Au3Pd on Au(111) at a strain of +1.5%, a temperature of 400 °C and a pressure of 10000 Pa / VASP (RPBE) / lowest exchange energy with the second layer: -0.35 eV / barrier of O + H: 0.86 eV / barrier of OH + H: 0.38 eV / log10 of the cleaning time in seconds: -0.94
(112)-oriented GaPd5P surface (space group No. 123) / r2SCAN / surface energy: 1.4 J/m2
(110)-oriented PtBiTe surface (space group No. 198) / r2SCAN / surface energy: 0.6 J/m2
RuTb2Ge2 (space group No. 12) / r2SCAN (remark: 4f moments left out) / magnetic moment: 0.0 μB/atom